DFT results

| crystal | space group | case | functional | result |
|---|---|---|---|---|
| Cu₂GaZn₂ | P3m1 | spin-orbit: if heavy | DFT-r2SCAN | lowest principal value of ρ_e-ph at 300 K from r2SCAN with any correction for spin-orbit interaction 5.57 μΩ·cm; ρ_max/ρ_min over directions (r2SCAN, SOC-corrected where applicable) 1.30; r2SCAN Ziman electron-phonon resistivity at 77 K, SOC-corrected where applicable 1.05 μΩ·cm; phonon-limited TCR at 300 K (r2SCAN, including any SOC correction) 0.355 % per K; τ_Drude (300 K, r2SCAN, SOC-corrected where applicable) 15.1 fs; plasma frequency (r2SCAN, with any SOC correction) 7.34 eV |
| Cu₂Ge₂Y | I4/mmm | spin-orbit: if heavy | DFT-r2SCAN | lowest principal value of ρ_e-ph at 300 K from r2SCAN with any correction for spin-orbit interaction 13.46 μΩ·cm; ρ_max/ρ_min over directions (r2SCAN, SOC-corrected where applicable) 1.15; r2SCAN Ziman electron-phonon resistivity at 77 K, SOC-corrected where applicable 2.37 μΩ·cm; phonon-limited TCR at 300 K (r2SCAN, including any SOC correction) 0.358 % per K; τ_Drude (300 K, r2SCAN, SOC-corrected where applicable) 15.3 fs; plasma frequency (r2SCAN, with any SOC correction) 4.76 eV |
| vasilite (Pd₁₆S₇) | - | spin-orbit: if heavy | DFT-r2SCAN | lowest principal value of ρ_e-ph at 300 K from r2SCAN with any correction for spin-orbit interaction 187.32 μΩ·cm; ρ_max/ρ_min over directions (r2SCAN, SOC-corrected where applicable) 1.00; phonon-limited electrical resistivity at 77 K from the Ziman formula 34.53 μΩ·cm; phonon-limited TCR at 300 K (r2SCAN, including any SOC correction) 0.357 % per K; τ_Drude (300 K, r2SCAN, SOC-corrected where applicable) 7.3 fs; plasma frequency (r2SCAN, with any SOC correction) 1.89 eV |
| B₄GeZr₃ | P6̄m2 | spin-orbit: if heavy | DFT-r2SCAN | lowest principal value of ρ_e-ph at 300 K from r2SCAN with any correction for spin-orbit interaction 16.94 μΩ·cm; ρ_max/ρ_min over directions (r2SCAN, SOC-corrected where applicable) 1.04; r2SCAN Ziman electron-phonon resistivity at 77 K, SOC-corrected where applicable 2.59 μΩ·cm; phonon-limited TCR at 300 K (r2SCAN, including any SOC correction) 0.394 % per K; τ_Drude(300 K) 15.4 fs; ħω_p (r²SCAN) 4.27 eV |
| Sc₃Se₄ | Pm3̄m | spin-orbit: if heavy | DFT-r2SCAN | lowest principal value of ρ_e-ph at 300 K from r2SCAN with any correction for spin-orbit interaction 29.48 μΩ·cm; ρ_max/ρ_min over directions (r2SCAN, SOC-corrected where applicable) 1.00; phonon-limited electrical resistivity at 77 K from the Ziman formula 3.18 μΩ·cm; phonon-limited TCR at 300 K (r2SCAN, including any SOC correction) 0.382 % per K; τ_Drude (300 K, r2SCAN, SOC-corrected where applicable) 13.8 fs; plasma frequency (r2SCAN, with any SOC correction) 3.47 eV |
| VSiB | Cmcm | spin-orbit: if heavy | DFT-r2SCAN | lowest principal value of ρ_e-ph at 300 K from r2SCAN with any correction for spin-orbit interaction 9.24 μΩ·cm; ρ_max/ρ_min over directions (r2SCAN, SOC-corrected where applicable) 2.05; r2SCAN Ziman electron-phonon resistivity at 77 K, SOC-corrected where applicable 0.49 μΩ·cm; phonon-limited TCR at 300 K (r2SCAN, including any SOC correction) 0.492 % per K; τ_Drude (300 K, r2SCAN, SOC-corrected where applicable) 40.1 fs; plasma frequency (r2SCAN, with any SOC correction) 3.10 eV |
| CrB-type ScSi | Cmcm | spin-orbit: if heavy | DFT-r2SCAN | lowest principal value of ρ_e-ph at 300 K from r2SCAN with any correction for spin-orbit interaction 8.71 μΩ·cm; ρ_max/ρ_min over directions (r2SCAN, SOC-corrected where applicable) 5.42; r2SCAN Ziman electron-phonon resistivity at 77 K, SOC-corrected where applicable 1.43 μΩ·cm; phonon-limited TCR at 300 K (r2SCAN, including any SOC correction) 0.411 % per K; τ_Drude(300 K) 17.2 fs; ħω_p (r²SCAN) 4.01 eV |
| η-MgZn₂ | P6₃/mmc | - | DFT-r2SCAN | lowest principal value of ρ_e-ph at 300 K from r2SCAN with any correction for spin-orbit interaction 11.73 μΩ·cm |
| Al₄B₁₆Mg₃Sc | P6/mmm | spin-orbit: if heavy | DFT-r2SCAN | lowest principal value of ρ_e-ph at 300 K from r2SCAN with any correction for spin-orbit interaction 6.15 μΩ·cm; ρ_max/ρ_min over directions (r2SCAN, SOC-corrected where applicable) 1.13; phonon-limited electrical resistivity at 77 K from the Ziman formula 0.19 μΩ·cm; phonon-limited TCR at 300 K (r2SCAN, including any SOC correction) 0.584 % per K; τ_Drude (300 K, r2SCAN, SOC-corrected where applicable) 38.5 fs; plasma frequency (r2SCAN, with any SOC correction) 4.46 eV |
| ScMgGaAl5 | P4/mmm | spin-orbit: if heavy | DFT-r2SCAN | lowest principal value of ρ_e-ph at 300 K from r2SCAN with any correction for spin-orbit interaction 8.87 μΩ·cm; ρ_max/ρ_min over directions (r2SCAN, SOC-corrected where applicable) 1.09; r2SCAN Ziman electron-phonon resistivity at 77 K, SOC-corrected where applicable 1.00 μΩ·cm; phonon-limited TCR at 300 K (r2SCAN, including any SOC correction) 0.387 % per K; τ_Drude (300 K, r2SCAN, SOC-corrected where applicable) 13.4 fs; plasma frequency (r2SCAN, with any SOC correction) 6.32 eV |
| LiN₄Ti₄ | I4/mmm | spin-orbit: if heavy | DFT-r2SCAN | lowest principal value of ρ_e-ph at 300 K from r2SCAN with any correction for spin-orbit interaction 22.99 μΩ·cm; ρ_max/ρ_min over directions (r2SCAN, SOC-corrected where applicable) 2.82; r2SCAN Ziman electron-phonon resistivity at 77 K, SOC-corrected where applicable 1.75 μΩ·cm; phonon-limited TCR at 300 K (r2SCAN, including any SOC correction) 0.462 % per K; τ_Drude (300 K, r2SCAN, SOC-corrected where applicable) 5.8 fs; plasma frequency (r2SCAN, with any SOC correction) 5.35 eV |
| CNTiZr | R3m | spin-orbit: if heavy | DFT-r2SCAN | lowest principal value of ρ_e-ph at 300 K from r2SCAN with any correction for spin-orbit interaction 14.53 μΩ·cm; ρ_max/ρ_min over directions (r2SCAN, SOC-corrected where applicable) 1.09; r2SCAN Ziman electron-phonon resistivity at 77 K, SOC-corrected where applicable 0.98 μΩ·cm; temperature coefficient of the phonon-limited resistivity at 300 K 0.472 % per K; τ_Drude (300 K, r2SCAN, SOC-corrected where applicable) 8.5 fs; plasma frequency (r2SCAN, with any SOC correction) 6.09 eV |